Simulation summary

At the HSE level, the neutral strontium vacancy (VSr) (10-fold site) in PdSr₂Ba₂ (P4/mmm) (supercell size: 30 atoms, reference: pure elements) (remark: doubtful: it includes the strain energy of another functional's geometry) shows a ΔE_f of 1.59 eV.

According to PBEsol+D3, GeP (R3m) (remark: doubtful: it includes the strain energy of another functional's geometry) has a ΔE_f of 0.01 eV per atom. Experiment gives GeP (C2/m) a formation enthalpy of -21 kJ/mol (298.15 K).